DD-r2SCANH with spin-orbit coupling run on tetragonal GeO2 finished: excess of the least direct gap over the band gap by DD-r2SCANH = 0.00 eV
DD-r2SCANH with spin-orbit coupling run on cubic K2SnCl6 in Fm-3m finished: excess of the least direct gap over the band gap by DD-r2SCANH = 0.00 eV
DD-r2SCANH with spin-orbit coupling run on rhombohedral Li2ZnTeSe in R3m, no. 160 finished: excess of the least direct gap over the band gap by DD-r2SCANH = 0.00 eV
DD-r2SCANH with spin-orbit coupling run on rhombohedral RbBr3 in R-3m, no. 166 finished: excess of the least direct gap over the band gap by DD-r2SCANH = 0.28 eV